1. Cr2As (space group P4/nmm), (110) surface, ending in half a plane of Cr over CrAs: r²SCAN work function Φ 3.73 eV
2. (101) MoSnO₄ surface (space group I4₁md), O-terminated, with MoO₂, O and Mo beneath: r²SCAN work function Φ 4.44 eV
3. (010) C₄H₃KN₂O₄ surface (space group C2/c), O-terminated, with C beneath: r2SCAN+rVV10 specific surface energy 0.31 J/m2
4. CaC₂O₄ (space group Pmna), oxygen-site chlorine (ClO), 4h site at (0, 0.47, 0.18), under the most favorable growth conditions for the defect: r2SCAN with HSE06 band edges defect formation energy E^f for a mid-gap Fermi level 1.99 eV
5. (100) TiZr₂Mg surface (space group P4/mmm), terminated by half a plane of MgTi, with 2 Zr beneath: r²SCAN isotropic surface stress f (tensile positive) 1.5 N/m
6. MgSi₀.₁₂₅Ge₀.₈₇₅As₂ (space group I-42d), random-alloy phase: r²SCAN avg. NN spacing (Ge–As) 2.44 Å, avg. NN spacing (Si–As) 2.37 Å
7. AlAs, iron hopping between interstitial positions, q = 0, unpaired electrons: 2: RPA+ on r2SCAN's orbitals migration energy for three-dimensional diffusion 0.66 eV
8. CaPt₀.₇₅Ir₀.₂₅O₃ (space group Cmcm), random-alloy phase: r²SCAN formation energy from the elements -1.82 eV per atom
9. Sc2SeS2 (space group Immm), (011) surface, ending in S over Sc, from the bulk band edges: HSE06 EA 4.34 eV
10. ZnTmCsTe₃ (space group Cmcm), interstitial hydrogen atom (Hᵢ): r2SCAN+rVV10 with HSE06 band edges (remark: further charges may be stable; 4f levels left out) ε(+/−) − E_v 0.89 eV, E_c − ε(+/−) 1.19 eV
11. M'-LuTaO4 (space group P2/c), Ta on Lu's site: r2SCAN with HSE06 band edges ε(−/2−) − E_v 5.13 eV, E_c − ε(−/2−) 0.62 eV, ε(2−/3−) − E_v 5.55 eV, E_c − ε(2−/3−) 0.20 eV
12. AuCu3-type UGe3 (space group Pm-3m), neutral U vacancy, U-rich: r²SCAN defect formation enthalpy ΔH_f 2.57 eV
13. Sr5In2P6 (space group Pbam), (010) surface, ending in P over Sr, In and P, from the bulk band edges: r2SCAN+rVV10 EA 3.11 eV
14. GaN, phosphorus–carbon complex (PN–CGa): r²SCAN (remark: C_Ga–P_N(+1) can rearrange into a lower defect; C_Ga–P_N can rearrange into a lower defect; at or just beyond a band edge in HSE06) ε(+/0) − E_v 2.53 eV
15. (301) tetragonal TlS surface (space group I4/mcm), S-terminated, with 2 Tl beneath: r2SCAN+rVV10 specific surface energy 0.41 J/m2
16. (100) Ti₃HfBa₄O₁₂ surface (space group I4mm), HfTi₃O₈-terminated, with Ba₄O₄ beneath and, on the other side, Ba₄O₄-terminated, with HfTi₃O₈ beneath: r²SCAN mean E_surf 1.14 J/m2, E_SS − E_V (filled surface states) 0.97 eV, mean surface stress (f_xx + f_yy)/2 (tension positive) 2.0 N/m
17. (110) Bi₂Ca surface (space group Cmcm), Ca-terminated, with Bi beneath: r2SCAN+rVV10 isotropic surface stress f (tensile positive) 0.5 N/m
18. (100) V₂Ti₂C₃ surface (space group C2/m), terminated by half a plane of C, with Ti beneath: r²SCAN specific surface energy 3.28 J/m2
19. theta-Al₂O₃, silicon–gallium complex (SiAl–GaAl): r²SCAN metastable ε(+/0) − E_v 5.09 eV, metastable ε(0/−) − E_v 4.79 eV
20. Al₂InP₃ (space group Cc), excess electron self-trapped as a small polaron: r²SCAN (remark: no self-trapped carrier was found) trapping energy 0.00 eV
21. Cd₂Na₃AsO₆ (space group C2/m), vacancy on the oxygen sublattice (VO), 4i position, fractional coordinates 0.29, 0, 0.7: HSE06 (remark: further charges may be stable) ε(2+/+) − E_v 2.01 eV, E_c − ε(2+/+) 0.96 eV, ε(+/0) − E_v 2.05 eV, E_c − ε(+/0) 0.92 eV
22. beta-Si₃N₄, interstitial magnesium atom (Mgᵢ): r2SCAN with HSE06 band edges (remark: further charges may be stable) ZPL position for hole capture by a center of charge +1 4.30 eV, Franck-Condon shift d_FC for capture of a hole by a center of charge +1 0.76 eV, ⟨ħω⟩ (h⁺ capture, initial q = +1) 73 meV, lower limit on the Huang–Rhys factor for hole capture by a center of charge +1 10.3, classical hole capture barrier (q = +1) 4.14 eV, photoluminescence peak energy for radiative recombination of a valence-band hole with the defect in charge state +1 3.54 eV
23. U3Si2C2 (space group I4/mmm), (101) surface, ending in half a plane of U over U and C: r²SCAN work function Φ 2.74 eV
24. Mo₀.₁₂₅In₀.₈₇₅P (space group F-43m), random-alloy phase: r2SCAN+rVV10 formation energy from the elements -0.23 eV per atom
25. IrLu₆O₁₂ (space group R-3), neutral vacancy on the lutetium sublattice (VLu), Lu-rich conditions: r²SCAN formation energy without structural relaxation 14.69 eV, change in total magnetic moment 1 μ_B
26. VCu₃Ba₂S₆ (space group C2/c): r²SCAN volume per atom 22.0 Å3/atom
27. Sr2YCu2NbO8 (space group P4/mmm): r²SCAN formation energy from the elements -2.60 eV per atom
28. BiGaPt₂Zr₂ (space group I-42d), vacancy on the platinum sublattice (VPt), optimal growth conditions for forming the defect: r2SCAN with HSE06 band edges (remark: further charges may be stable) formation energy in the +2 charge state with the Fermi level at the valence band maximum 1.88 eV, formation energy in the +1 charge state with the Fermi level at the valence band maximum 1.64 eV, formation energy in the 0 charge state with the Fermi level at the valence band maximum 1.57 eV, formation energy in the -4 charge state with the Fermi level at the valence band maximum 6.85 eV
29. ThP₂O₆F₂ (space group P-3m1): r2SCAN+rVV10 computed smallest direct gap 5.74 eV, computed fundamental gap including spin–orbit effects 5.68 eV
30. IrCa₂Si (space group R3m): r2SCAN+rVV10 exfoliation energy (E_exf) 50.0 meV/Å², exfoliation energy 180 meV per atom, N(E_F) of the monolayer 0.66 per eV per atom, single-layer work function Φ 2.85 eV, layer thickness d (between outermost atomic centres) 3.67 Å
31. rock-salt ZrN (space group Fm-3m), dilute zirconium-site lanthanum (LaZr): r²SCAN ΔH_sol at saturation 1.28 eV, ΔV 10.8 Å³ per solute atom, vacancy–solute binding energy at the most strongly binding neighbor site 0.05 eV
32. TaZnO₃F (space group P-1), vacancy on the fluorine sublattice (VF), optimal growth conditions for forming the defect: r2SCAN with HSE06 band edges (remark: further charges may be stable) defect formation energy E^f for a mid-gap Fermi level -0.11 eV